Calculated properties

1. [Sn(C2H3O2)(OH)4(H2O)]⁻(aq), octahedral, singlet, ligand bound by 1 carboxyl O; ligand, in any protonation state: acetate: ωB97M-V/SMD//B3LYP-D4 with no outer waters WBI of the Sn–O bond to the ligand's carboxyl group 0.37, smallest Sn–O(hydroxide) Wiberg bond index (WBI) 0.56, max. WBI(Sn–OH) 0.57, Wiberg bond index for Sn–O(aqua) 0.28